## one Zr atom on freestanding graphene with a single C vacancy surrounded by 3 substitutional N atoms in place of its rim atoms, in its most strongly bound position
r2SCAN+rVV10 results
remark: the spin state depends on the k-mesh
Zr magnetic moment (Hirshfeld): 0.52 μ_B
total spin moment M$_{tot}$: 0.0 μ_B